First-principles data

compound; symmetry; functional; remark; EMFP at 295 K (ρλ product / phonon-limited resistivity) [nm]; λ_e (current-weighted, T = 295 K) [nm]
B20 RhSi; P2₁3, #198; r²SCAN + Boltzmann transport; this method missed its lab check; 11.9; 16.1